{"formula": "bare CoSi2(111), ending in a Si-Co-Si trilayer", "case": "surface Co atom (bonded to 7 Si; 0.7 Å below the surface's top heavy atom; one of 9 alike)", "xc": "RPBE ΔSCF on r2SCAN+rVV10 geometries", "remark": "its lab check passed, but had no case like this", "E_B(Co 2p3/2) − E_B(substrate Co 2p3/2) [eV]": -0.31}
{"formula": "pristine cobalt (0001) substrate", "case": "surface Co atom (bonded to H and 9 Co, and to Si of the adsorbate; 0.1 Å above the adsorbate-free surface's top heavy atom) beside reacted SiHCl3 (split into Cl2Si (on Co), H (on Co) and Cl (on Co)), surface coverage 1.19 nm⁻²", "xc": "PBEsol ΔSCF on r2SCAN+rVV10 geometries", "remark": "its lab check passed, but had no case like this; other products may be lower; about the mean of a spin-split line", "E_B(Co 2p3/2) − E_B(substrate Co 2p3/2) [eV]": -0.08}